Simulation summary

We ran r2SCAN on PdAsS [P213] and found that its magnetic moment is 0.00 μB/atom.
We ran rev-vdW-DF2 on ZnBe(CN2)2 [C222] and found that its magnetic moment is 0.00 μB/atom.
When Y2GeI2 [No. 166] is calculated with r2SCAN+D4, the magnetic moment is 0.00 μB/atom.
We ran r2SCAN on MgIr4Al3 [Cmmm] and found that its magnetic moment is 0.00 μB/atom.
We ran r2SCAN+rVV10 on Na2PdCl6 [R-3] and found that its magnetic moment is 0.00 μB/atom.
When BiRhLi2 [No. 216] is calculated with PBEsol, the magnetic moment is 0.00 μB/atom.
When Li2CS3 [C2/c] is calculated with r2SCAN, the magnetic moment is 0.00 μB/atom.
When BeK2SiS4 [No. 5] is calculated with r2SCAN, the magnetic moment is 0.00 μB/atom.
When calcium pyroniobate [No. 9] is calculated with r2SCAN, the magnetic moment is 0.00 μB/atom.
We ran HSE06 on YBiAs2O8 [No. 119] and found that its magnetic moment is 0.00 μB/atom.
We ran r2SCAN on RbNbMoO6 [P41] and found that its magnetic moment is 0.00 μB/atom.
We ran r2SCAN on PdLi2 [No. 164] and found that its magnetic moment is 0.00 μB/atom.
We ran r2SCAN on β-mercury sulfide [No. 216] and found that its magnetic moment is 0.00 μB/atom.
We ran r2SCAN on CeCl2F6 [No. 8] and found that its magnetic moment is 0.00 μB/atom.
We ran r2SCAN on ScAgSe2 [No. 160] and found that its magnetic moment is 0.00 μB/atom.
We ran r2SCAN+rVV10 on Pd2Th [No. 139] and found that its magnetic moment is 0.00 μB/atom.
When SnAlLaSrO6 [No. 146] is calculated with HSE06, the magnetic moment is 0.00 μB/atom.
When H3BrI2 [No. 36] is calculated with r2SCAN+rVV10, the magnetic moment is 0.00 μB/atom.
When NaCa2N [Cmcm] is calculated with r2SCAN, the magnetic moment is 0.04 μB/atom.
We ran r2SCAN on TiNb2Au2 [I4mm] and found that its magnetic moment is 0.00 μB/atom.
When Pt3P2S8 [P-3m1] is calculated with r2SCAN+D4, the magnetic moment is 0.00 μB/atom.
When La3Ge3Cl2 [No. 12] is calculated with r2SCAN+rVV10, the magnetic moment is 0.00 μB/atom.
We ran r2SCAN on ZrZnGe [I4/mmm] and found that its magnetic moment is 0.00 μB/atom.
We ran PBEsol on Zn6Lu3K2Ge4 [No. 164] and found that its magnetic moment is 0.00 μB/atom.